Calculations on an O atom (bonded to 1 In, 1 Ga and 1 Zn; 3.30 Å from the defect) at interstitial H (charge -1; as a hydroxyl; nearest metals Zn at 2.5 Å, Zn at 2.6 Å, Zn at 2.6 Å, Ga at 2.7 Å and In at 2.7 Å) in amorphous In-Ga-Zn oxide (In:Ga:Zn = 2:1:3) with LAK on r2SCAN geometries (remark: such values missed their lab check; a learned potential made the glass; it may ionize in a larger cell; metals trap two of the electrons, and in HSE06 such forms are almost never as stable as charge +1) yield a quadrupole coupling C_Q of ¹⁷O of 4.32 MHz. With r2SCAN+rVV10, we obtain for the clean Au(100) surface after uptake of 11.9 H atoms/nm² (1.34 nm² surface cell) a mean Bader charge (added H bonded to 2 Au) of -0.06 e and a mean H-Au bond length (added H bonded to 2 Au) of 1.763 Å.